Computed values

At the HSE06+D3 level, C3H12GaN (R3m) (at 8 GPa) shows a ΔV/V of -27.37 %. According to HSE06, rhombohedral Pb2CdSnTe4 (lead cadmium tin telluride) (R3m, #160) (pressure: 2 GPa) has a ΔV/V of -3.958 %. According to HSE06, hexagonal CaPdO3 (calcium palladium oxide) (P6_3/mmc, #194) (pressure: 12 GPa) has a ΔV/V of -9.082 %. According to r2SCAN+D3(BJ), trigonal Zr3S4Te2 (P3m1, #156) (pressure: 1.5 GPa) has a ΔV/V of -4.206 %. At the r²SCAN level, tetragonal Mo-Al compound Mo2Al3 (I4/mmm, #139) (pressure: 1.5 GPa) shows a ΔV/V of -0.961 %. According to HSE06+D3, hexagonal WS2 (tungsten sulfide) (P-6m2, #187) (pressure: 3 GPa) has a ΔV/V of -5.758 %. According to r2SCAN+D3(BJ), monoclinic C34H28N4 (C2/m, #12) (pressure: 1.5 GPa) (remark: doubtful: two programs disagree under rVV10) has a ΔV/V of -9.509 %. At the GGA-PBEsol level, tetragonal Al-Cr-Rh-Ga compound AlCrRh4Ga2 (P4/mmm, #123) (pressure: 3 GPa) shows a ΔV/V of -1.338 %.